First-principles data

| compound | symmetry | method | total magnetic moment per atom [Bohr magnetons per atom] |
|---|---|---|---|
| VSn2PtTe8 | P-3m1 | rev-vdW-DF2 | 0.14 |
| TaZrTi2O8 | P422 | mTASK | 0.08 |